* Mg4RuZn3 [P4/mmm]: PET-OMat-S (machine-learned potential) (remark: without LO-TO splitting) highest-frequency Γ mode without LO–TO splitting 339 1/cm
* AgCu3Ga4Pt8 [Immm], at 2.5 GPa: PBEsol average volume per atom 14.0 Å^3/atom